Compound	Symmetry	System	Functional	Remark	Specific surface energy [J m-2]
Rh2Zn	I4/mmm, no. 139	(001) facet, 21.9 Å film	r²SCAN+rVV10	doubtful: it includes the strain energy of another functional's geometry	3.1
PbSnSTe	P2_1/m, no. 11	(010) facet, 10.8 Å film	r2SCAN	-	0.3
cadmium metagermanate perovskite	-	(001) facet, 10.5 Å film	PBEsol	-	1.0
PbAl2TiO6	C2/c	(001) surface, 11.1 Å film	MACE-MPA-0 (machine-learned potential)	-	0.8
Ti5Ru	P63/mmc	(10-10) surface, 9.4 Å film	PET-OMat-S (machine-learned potential)	-	1.6
Y3CBi	P4/mbm	(100) surface, 6.9 Å film	PET-OMAD-S (machine-learned potential)	doubtful	0.9
BaCuAs	I41md	(100) surface, 4.4 Å film	r²SCAN+D3(BJ)+SOC	doubtful: it includes the strain energy of another functional's geometry	0.9
Ge5S2SeTe2	Cm, no. 8	(010) facet, 7.9 Å film	HISS	doubtful: it includes the strain energy of another functional's geometry	0.1
K3InBr4	I4/mmm, no. 139	(100) facet, 9.8 Å film	PBEsol	-	0.1
Ag7Cu2	P-1	(100) surface, 4.8 Å film	MEAM (force field)	doubtful: a label or description may not fit the structure that was computed	0.9
BaBi5	Immm, no. 71	(100) facet, 10.1 Å film	r²SCAN+SOC	doubtful: it includes the strain energy of another functional's geometry	0.3
ScBi3Se6	P21/m	(010) surface, 6.0 Å film	LDA	doubtful: it includes the strain energy of another functional's geometry	0.7